Simulation summary

Task: estimate the LDA result for Mg<sub>2</sub>PtO<sub>4</sub> in Imma, #74 (uniaxial strain ∥ [001]: -1.5%).
Answer: longest O–X distance (X = first-shell neighbor) 2.082 Å and mean transverse strain ε<sub>trans</sub> 0.534 %

Task: estimate the PBEsol result for SrCaRu<sub>2</sub>O<sub>6</sub> in Imm2, #44.
Answer: longest O–X distance (X = first-shell neighbor) 1.996 Å

Q: What does PBEsol give for Na<sub>2</sub>CaSnO<sub>4</sub> in C2/m, #12 (+1.6% biaxial strain parallel to (010))?
A: The longest O–X distance (X = first-shell neighbor) is 2.721 Å and the ε<sub>⊥</sub> (normal to the (010) plane) is -0.594 %.

Q: What does PBE give for Ga4SnO8 in C2/m (+3% biaxial strain in the (100) plane)?
A: The longest O–X distance (X = first-shell neighbor) is 2.158 Å and the ε<sub>⊥</sub> (normal to the (100) plane) is -3.506 %.

Q: What does PBE give for PbPdO<sub>2</sub> in Imma, #74?
A: The longest O–X distance (X = first-shell neighbor) is 2.061 Å.

Task: estimate the PBEsol result for WMoO6 in P21 (+1.6% biaxial strain in the (001) plane).
Answer: longest O–X distance (X = first-shell neighbor) 2.043 Å and ε<sub>⊥</sub> (normal to the (001) plane) -3.275 %

Task: estimate the PBE result for Rb<sub>6</sub>GaAlO<sub>6</sub> in Cm, #8 (-2.4% biaxial strain parallel to (001)).
Answer: longest O–X distance (X = first-shell neighbor) 1.968 Å and ε<sub>⊥</sub> (normal to the (001) plane) 2.898 %

Task: estimate the PBEsol result for HfZr<sub>2</sub>O<sub>6</sub> in C2, #5 (uniaxial strain ∥ [100]: +1.2%).
Answer: longest O–X distance (X = first-shell neighbor) 1.959 Å and mean transverse strain ε<sub>trans</sub> -0.417 %